First-principles data

Compound & Space group & Method & Result \\
\hline
delafossite copper scandium oxide & #166 & r2SCAN & electronic permittivity 5.51; lowest optical vibration at Γ 138 cm⁻¹; highest vibration at Γ, with the longitudinal shift 747 cm⁻¹ \\
Nd2 O6 U1 & #164 & r2SCAN & electronic permittivity 5.47; lowest optical vibration at Γ 88 cm⁻¹; highest vibration at Γ, with the longitudinal shift 765 cm⁻¹; mean frequency of the polar vibrations 238 cm⁻¹ \\
Ca4 K2 O16 Si4 U1 & #2 & r2SCAN & electronic permittivity 2.85; lowest optical vibration 50 cm⁻¹; highest vibration at Γ, with the longitudinal shift 1099 cm⁻¹; polar coupling factor 1/ε∞ − 1/ε0 0.236 \\
As2 Ge3 Pt4 Se3 & #146 & r2SCAN & electronic permittivity 20.79; lowest optical vibration 103 cm⁻¹; highest vibration at Γ, with the longitudinal shift 275 cm⁻¹; mean Born charge of Pt -2.92 e; largest principal refractive index 4.56 \\
La2(CN2)3 & R-3c & r2SCAN & electronic permittivity 3.46; lowest optical vibration at Γ 55 cm⁻¹; highest vibration at Γ, with the longitudinal shift 2214 cm⁻¹; lowest polar vibration 151 cm⁻¹; static birefringence 1.00 \\
La2 O4 Se1 Si1 & #57 & HSE06 & electronic permittivity 4.62; lowest optical vibration at Γ 36 cm⁻¹; highest vibration at Γ, with the longitudinal shift 977 cm⁻¹ \\
Ag1 P2 S6 Sb1 & #148 & r2SCAN & electronic permittivity 6.86; lowest optical vibration at Γ 15 cm⁻¹; highest vibration at Γ, with the longitudinal shift 588 cm⁻¹ \\
Pd1 S6 Zr3 & #157 & r2SCAN & electronic permittivity 10.65; lowest optical vibration 88 cm⁻¹; highest vibration at Γ, with the longitudinal shift 395 cm⁻¹; largest principal refractive index 3.43; mean Born charge of Pd -1.45 e \\
Cl1 Cs1 F2 Pb1 & #8 & r2SCAN & electronic permittivity 2.99 \\
Ga4 S4 Sn1 & #205 & r2SCAN & electronic permittivity 7.62 \\
dithallium tritelluride (Tl2Te3) & #62 & r2SCAN & electronic permittivity 19.44; lowest optical vibration at Γ 13 cm⁻¹; highest vibration at Γ, with the longitudinal shift 149 cm⁻¹ \\
Be1 C2 Li2 N4 & #68 & HSE06 & electronic permittivity 2.89; lowest optical vibration at Γ 117 cm⁻¹; highest vibration at Γ, with the longitudinal shift 2312 cm⁻¹ \\
Ca7 Mg5 O24 Te4 & #1 & r2SCAN & electronic permittivity 3.44; lowest optical vibration at Γ 84 cm⁻¹; highest vibration at Γ, with the longitudinal shift 777 cm⁻¹; mean frequency of the polar vibrations 161 cm⁻¹ \\
Cs1 Na1 O2 & #194 & r2SCAN & electronic permittivity 2.90; lowest optical vibration 38 cm⁻¹; highest vibration at Γ, with the longitudinal shift 817 cm⁻¹; frequency of Na in step with its own copies 204 cm⁻¹ \\
Ca3 O12 Si3 Tb2 & #230 & PBEsol & electronic permittivity 3.48; lowest optical vibration at Γ 53 cm⁻¹; highest vibration at Γ, with the longitudinal shift 953 cm⁻¹; width of negative permittivity between 770 and 1250 cm⁻¹ 120 cm⁻¹ \\
F5 K5 O6 Ti3 & #4 & r2SCAN & electronic permittivity 3.31 \\
Ag1 Li1 Sn2 Te3 & #160 & r2SCAN & electronic permittivity 20.66; lowest optical vibration at Γ 20 cm⁻¹; highest vibration at Γ, with the longitudinal shift 301 cm⁻¹ \\
Au1 Na1 Te1 & #11 & r2SCAN & electronic permittivity 6.77 \\
Ca1 Cl6 Pb2 & #71 & r2SCAN & electronic permittivity 3.89 \\
I4 O1 Ta1 Tl1 & #5 & r2SCAN & electronic permittivity 6.89 \\
B2 Li1 O6 Ta1 & #148 & HSE06 & electronic permittivity 3.33; lowest optical vibration at Γ 91 cm⁻¹; highest vibration at Γ, with the longitudinal shift 1447 cm⁻¹ \\
F9 Ga1 Sc2 & #164 & r2SCAN & electronic permittivity 2.10; lowest optical vibration 60 cm⁻¹; highest vibration at Γ, with the longitudinal shift 686 cm⁻¹; largest principal refractive index 1.45; largest principal Born charge of Sc 3.82 e \\
dolomite-type BaSn(BO3)2 & - & r2SCAN & electronic permittivity 3.04; lowest optical vibration at Γ 94 cm⁻¹; highest vibration at Γ, with the longitudinal shift 1383 cm⁻¹ \\
Na2 Pd1 S2 & #36 & r2SCAN & electronic permittivity 6.08; lowest optical vibration at Γ 35 cm⁻¹; highest vibration at Γ, with the longitudinal shift 348 cm⁻¹ \\
Li2SbO(BO3) & Cc & r2SCAN & electronic permittivity 2.76; lowest optical vibration at Γ 62 cm⁻¹; highest vibration at Γ, with the longitudinal shift 1462 cm⁻¹ \\
Cs2 F5 In1 & #65 & r2SCAN & electronic permittivity 2.19; lowest optical vibration at Γ 23 cm⁻¹; highest vibration at Γ, with the longitudinal shift 564 cm⁻¹ \\
lithium digermanate (Li2Ge2O5) & #37 & r2SCAN & electronic permittivity 2.74; lowest optical vibration at Γ 92 cm⁻¹; highest vibration at Γ, with the longitudinal shift 1031 cm⁻¹; mean frequency of the polar vibrations 265 cm⁻¹ \\
Cu1 La1 Mg1 P2 & #156 & r2SCAN & electronic permittivity 12.03; lowest optical vibration at Γ 96 cm⁻¹; highest vibration at Γ, with the longitudinal shift 403 cm⁻¹ \\
potassium nitrate (KNO3) & #194 & r2SCAN & electronic permittivity 2.07; lowest optical vibration at Γ -80 cm⁻¹; highest vibration at Γ, with the longitudinal shift 1476 cm⁻¹ \\
beryllium fluoride (BeF2) & #1 & r2SCAN & electronic permittivity 1.54 \\
sodium lanthanum sulfide (NaLaS2) & #166 & r2SCAN & electronic permittivity 4.80 \\
AgTaOCl4 & C2 & r2SCAN & electronic permittivity 4.18 \\